Simulation summary

crystal, space group, system, method, result
InPdLa, "P6̄2m, No. 189", "(101̄0) surface plane, t_film = 19.7 Å", r2SCAN+SOC, average DOS within approximately ±0.2 eV of the Fermi level 0.754 states/eV per atom
Mo₅Ta, "P3̄m1, No. 164", "(101̄0) surface plane, t_film = 11.6 Å", HSE06, average DOS within approximately ±0.2 eV of the Fermi level 0.500 states/eV per atom
AlInScY, "F4̄3m, No. 216", -, v2-sregTM, average DOS within approximately ±0.2 eV of the Fermi level 0.457 states/eV per atom
Ta2PtPd4, C2/m, "(100) surface, 13.3 Å film", r2SCAN, average DOS within approximately ±0.2 eV of the Fermi level 0.564 states/eV per atom
IrCu, C2/m, -, mTASK, average DOS within approximately ±0.2 eV of the Fermi level 0.968 states/eV per atom
NiHf₂C, "Cmcm, No. 63", "(110) surface plane, t_film = 9.8 Å", r2SCAN+rVV10, average DOS within approximately ±0.2 eV of the Fermi level 0.595 states/eV per atom
FeRh2Pt, I-4m2, -, LDA, average DOS within approximately ±0.2 eV of the Fermi level 1.309 states/eV per atom; Fermi-surface average of vF 2.650 10⁵ m/s; electron spin polarization in an energy window around EF -1.28 %; largest atomic spin magnetic moment 2.850 μ_B
AgPt₂Sc₄, "R3̄m, No. 166", "(101̄1) surface plane, t_film = 3.9 Å", BEEF-vdW, average DOS within approximately ±0.2 eV of the Fermi level 1.033 states/eV per atom
ordered PdIn₀.₅Ga₀.₅, "P6₃/mmc, No. 194", "(101̄0) surface plane, t_film = 10.8 Å", HSE06, average DOS within approximately ±0.2 eV of the Fermi level 0.322 states/eV per atom
Au5Cu, Amm2, "(010) surface, 7.1 Å film", r2SCAN, average DOS within approximately ±0.2 eV of the Fermi level 0.291 states/eV per atom
TaTi₂C₂N, "P3̄m1, No. 164", "(101̄0) surface plane, t_film = 5.3 Å", PBEsol, average DOS within approximately ±0.2 eV of the Fermi level 0.527 states/eV per atom
Ag₄Au₄Pd, "I4/mmm, No. 139", "(110) surface plane, t_film = 12.2 Å", vdW-DF-cx, average DOS within approximately ±0.2 eV of the Fermi level 0.269 states/eV per atom
Al₅PtCo₄, "P4/mmm, No. 123", "(110) surface plane, t_film = 5.9 Å", PBEsol, average DOS within approximately ±0.2 eV of the Fermi level 0.751 states/eV per atom; electron spin polarization in an energy window around EF -9.02 %; largest atomic spin magnetic moment 0.559 μ_B
Au₂Pd, "R3̄m, No. 166", "(112̄0) surface plane, t_film = 8.5 Å", AM05, average DOS within approximately ±0.2 eV of the Fermi level 0.517 states/eV per atom
Ba5Ag, P4/mmm, "(101) surface, 8.1 Å film", PBEsol, average DOS within approximately ±0.2 eV of the Fermi level 1.567 states/eV per atom
V₂Ta₂C₃, "C2/m, No. 12", "(001) surface plane, t_film = 14.9 Å", r2SCAN, average DOS within approximately ±0.2 eV of the Fermi level 0.487 states/eV per atom